Calculations on holes in the valence band of tetragonal Nb2NiRuSn2 in I-42d, no. 122 with r2SCAN + spin-orbit coupling (remark: The undoped crystal's own electrons and holes change the coefficient by 10 μV/K or more up to 10¹⁹ per cm³ at 600 K and up to 10²⁰ at 900 K, and the second set's often at heavier doping and lower temperature too. Those values, of which some even have their sign reversed, hang on the gap, and on giving electrons and holes the same relaxation time. HSE06 gives these bands a gap of 0.58 eV) yield a highest power factor over relaxation time (300 K) of 20 ×10¹⁰ W/(m K² s), a highest power factor over relaxation time (600 K) of 44 ×10¹⁰ W/(m K² s) and a highest power factor over relaxation time (900 K) of 58 ×10¹⁰ W/(m K² s). With r2SCAN + spin-orbit coupling, we obtain for rhombohedral Sb2Se3 (remark: The undoped crystal's own electrons and holes change the coefficient by 10 μV/K or more up to 10¹⁸ per cm³ at 300 K, up to 10¹⁹ at 600 K and up to 10²⁰ at 900 K, and the second set's often at heavier doping and lower temperature too. Those values hang on the gap, and on giving electrons and holes the same relaxation time. r2SCAN usually makes a gap too narrow. HSE06 gives these bands a gap of 0.19 eV) a undoped Seebeck coefficient with scattering by density of states (300 K) of -72 μV/K, a undoped Seebeck coefficient with scattering by density of states (600 K) of -65 μV/K and a undoped Seebeck coefficient with scattering by density of states (900 K) of -56 μV/K. Calculations on holes in the valence band of β-HgCrO4 with HSE06 + spin-orbit coupling yield a Seebeck coefficient at 600 K (doping 1e+18 per cm³) of 698 μV/K, a Seebeck coefficient at 600 K (doping 1e+19 per cm³) of 501 μV/K, a Seebeck coefficient at 600 K (doping 1e+20 per cm³) of 312 μV/K and a Seebeck coefficient at 600 K (doping 1e+21 per cm³) of 161 μV/K. Calculations on SrCa5Se6 in C2/m with r2SCAN+rVV10 (remark: without LO-TO splitting) yield a highest zone-center phonon of 248 cm-1.